First-principles data

We ran DD-RSH-CAM on a Sn-for-P substitution (site 2 of 2) in CsSiP₂O₇F (space group #4) (1 of 8 replaced) and found that its theoretical energy gap between occupied and unoccupied states is 6.548 eV, its net μ_spin per cell is 1 μ_B and its maximum site-projected spin moment is 0.890 μ_B.
When TaNb₂Mo₅ (space group #139) is calculated with r2SCAN+SOC, the D(E) averaged from about 0.4 eV below to about 0.4 eV above EF is 0.548 states/eV per atom.